{"compound": "surface reaction BH3* → BH2* + H* over Ru(10-15) in the presence of 1.8 adsorbed acac groups per nm²", "system": "1.69 nm² cell, acac: acetylacetonate", "method": "harmonic transition-state theory on rev-vdW-DF2", "remark": "this method missed its lab check on clean surfaces' barriers; the barrier may be too high, as the path starts above the reactants' lowest state; any barrier to entering the layer is left out", "log10 of the reactive sticking coefficient at 300 °C, neglecting site blocking by the layer": 0.0}
{"compound": "surface reaction HCOOH_ads → HCOO_ads + H_ads on Mo(321) with 2.7 × 10¹⁴ cm⁻² of preadsorbed CH2CHCH2", "system": "periodic surface cell of 1.11 square nanometres", "method": "harmonic transition-state theory on rev-vdW-DF2", "remark": "this method missed its lab check on clean surfaces' barriers; any barrier to entering the layer is left out", "log10 of the reactive sticking coefficient at 300 °C, neglecting site blocking by the layer": 0.0}